| Formula | Space group | System | Functional | Remark | Result |
|---|---|---|---|---|---|
| the gas-phase reaction Mo(EtCp)2H2 → Mo(EtCp)2H + H | - | - | PBE0-D3(BJ) | - | Mo-H distance to the leaving ligand in the reactant 1.674 Å; total Wiberg-Mayer bond order to the leaving ligand 0.76; relaxed force constant of the bond that breaks 214 N/m; Bader charge on the leaving ligand in the reactant -0.26 e; electronic dissociation energy to unrelaxed fragments 296 kJ/mol |
| gas-phase reaction Ru(chd)(CO)2 + Si(OH)(CH3)(OSiH3)2 → RuH(OSi(CH3)(OSiH3)2)(chd)(CO)2 | - | second reactant: a molecular model of a silanol beside a methyl; surface modeled: a low-k organosilicate; chd: 1,3-cyclohexadiene | ωB97X-D3(BJ) | - | Hirshfeld charge on the Ru in the first reactant 0.30 e; H-O distance (reacting bond in the second reactant) 0.96 Å; H-O Mayer bond order (reacting bond in the second reactant) 0.93 |
| reaction Ti(cyclo[CCHCHCHCH])* → Ti* + cyclo[CCHCHCHCH]* on Si-terminated C54-TiSi2(111) precovered with 8.8 Si per nm² | - | periodic surface cell of 1.36 square nanometres | harmonic transition-state theory on rev-vdW-DF2 | this method missed its lab check on clean surfaces' barriers; the surface itself rearranges; the saddle is mainly another motion than the bond's breaking | log10 of the forward rate constant in s⁻¹ (200 °C) -16.6; log10 of the forward rate constant in s⁻¹ (300 °C) -11.3; log10 of the forward rate constant in s⁻¹ (400 °C) -7.6; log10 of the backward rate constant in s⁻¹ (300 °C, per site at unit coverages) 4.6 |
| (Y, Cl) co-doped rutile TiO2 with 2 Y replacing Ti and 2 Cl replacing O in 8 formula units | - | lowest arrangement found, stress-free, space group Imma, the ideal rutile cell's axes a ≤ b | PBEsol on r2SCAN+rVV10 geometries | not checked against measurements | mean Born effective charge of Ti along a 5.63 e; mean Born effective charge of Ti along b 5.63 e; mean Born effective charge of Ti along c 6.32 e; mean Born effective charge of Y along a 4.14 e; mean Born effective charge of Y along b 4.14 e; mean Born effective charge of Y along c 4.94 e |
| Ti(CH3)Cp adsorbed on Si-terminated TiSi(210) (axes b < c < a) | - | - | r2SCAN+rVV10//rev-vdW-DF2 | the same calculation in rev-vdW-DF2 missed its lab check | formation energy (against Ti(s), CH4(g) and H2(g)) 4.52 eV |
| Cl-atom loss on electron ionization of gaseous WClBr2 (products: WBr2⁺ + Cl + 2 e⁻) | - | - | CCSD(T)//ωB97X-D3(BJ) | not checked against measurements | thermochemical threshold energy at 0 K 12.19 eV |
| the gas-phase dissociation Ti(C5Me5)(OMe) → Ti(OMe) + C5Me5 | - | - | B2GP-PLYP-D3(BJ)//ωB97X-D3(BJ) | not checked against measurements; a ground state's spin is unsure | bond dissociation energy at 0 K 4.58 eV |
| isolated neutral N–Cs diatomic system | - | vs. Ecm, classical scattering on the repulsive part of V(r), lowest state found | scalar-relativistic CCSD(T) | not checked against measurements | momentum-transfer cross section (at 100 eV) 3.14 Å²; momentum-transfer cross section (at 300 eV) 1.85 Å²; momentum-transfer cross section (at 1000 eV) 0.878 Å²; momentum-transfer cross section (at 3000 eV) 0.391 Å² |
| baddeleyite-type HfO2 | - | sulfur substitutional on oxygen (SO), O sublattice position coordinated by 3 Hf atoms, mean separation 2.08 Å, total spin magnetization 0 μB (charge state +8), 1 μB (charge state +7) | DFT-HSE06 | it has rearranged away from the named sites; the same atoms are lower as another defect; one charge is never the lowest (negative U); an unsure charge correction; the carrier changes its orbital on the way; one vibration describes it poorly; from an extrapolated curve; such barriers missed their lab check, and real ones can be far lower | classical capture barrier from the configuration-coordinate curves (electron capture at charge +8) 0.01 eV |
| gaseous Pt(OAc)⁺ | - | singlet, cation of: (acetato)platinum | ωB97X-D3(BJ) | - | Pt-O distance (center to ligand) 1.959 Å; O-Pt-O angle 66 degrees |
| AlAs | F-43m, no. 216 | Sc substituting for Al at the (110) antiphase boundary, with an in-plane translation away from the ideal structure, q = 0 | DFT-r2SCAN | not checked against measurements; the reference site may not be converged | segregation energy (on the site nearest the fault plane, negative if bound) 0.745 eV; segregation energy (on the lowest site near the fault, negative if bound) -0.122 eV |
| reaction in water in which HF, acting with HCl, cleaves the Si–O bond of a SiF3-OSiH3 cluster used to model SiO2 | - | 3 more waters included explicitly, 1 mol dm⁻³ etchant with its components already associated, proceeds associatively, not by the lowest path found | ωB97M-V/C-PCM//B3LYP-D4 | this method missed its lab check | Gibbs energy barrier at 25 °C (largest rise from the reactants or any minimum reached first) 53.2 kJ/mol |
| an extra N atom in amorphous Ta2N | - | in one cell, at the highest saddle of the easiest endless path, with nearby atoms Ta 2.00, Ta 2.03, Ta 2.18, Ta 2.22, Ta 2.54 Å away | DFT-r2SCAN | a learned potential made the glass | Bader charge of N -1.64 e; rough partial volume of N 11.1 Å³; largest displacement of a host atom (one of Ta) 0.74 Å |
| Ru-doped Mo(100) (one substitutional Ru in the topmost layer) | - | - | rev-vdW-DF2 | this method missed its lab check on pure metals | substitution energy (Ru taken from solid Ru, Mo returned to solid Mo) -0.43 eV; segregation energy (from the like site 4.6 Å deep, negative if this site is favored) -0.83 eV |
| the reaction CCCCC* → CCC* + C2* on Al/Sc-terminated Al3Sc(111) | - | - | harmonic transition-state theory on r2SCAN+rVV10//rev-vdW-DF2 | the same calculation in rev-vdW-DF2 missed its lab check on barriers; the surface itself rearranges | log10 of the forward rate constant in s⁻¹ (200 °C) -0.6; log10 of the forward rate constant in s⁻¹ (300 °C) 1.8; log10 of the forward rate constant in s⁻¹ (400 °C) 3.5; log10 of the backward rate constant in s⁻¹ (300 °C, per site at unit coverages) -0.6 |
| AlN(10-10), with one NH2 on each top Al and one H on each top N | - | reaction N-AlMe(OiPr)* + N → N-AlMe(OCMe2)* + NH (hydrogen abstraction by a radical; following N-H* + AlMe2(OiPr) → N-AlMe(OiPr)* + CH4; the grafted Al is bonded to one N and one NH2 of the surface), 0.93 nm² cell | r2SCAN+rVV10 | not checked against measurements | reaction energy (from the separated reactants to the separated products) 0.36 eV; reaction energy (from the separated reactants to the adsorbed products, before desorption) 0.08 eV; desorption energy of the gaseous product 0.28 eV |